First-principles data

r²SCAN run on intermetallic Ca₂Mg₃Cu₂Ga (Cm, No. 8) finished: product of resistivity and electron mean free path along the least favourable axis = 27.4 ×10⁻¹⁶ Ω m²
r²SCAN+rVV10 run on PtIrTe4 (P2/m) finished: Te 5p electron count per atom (filled states) = 4.1, DOS-weighted average of E − EF over occupied Te 5p states = -3.52 eV
r²SCAN+U run on La2MnSbO7 (Imma) finished: closest Mn–O contact distance = 1.98 angstrom, closest Sb–O contact distance = 1.98 angstrom, closest La–O contact distance = 2.28 angstrom
r²SCAN+rVV10 run on RbKGeSe2S (C2/m) finished: energy separation ΔE to the next valence band = 0.06 eV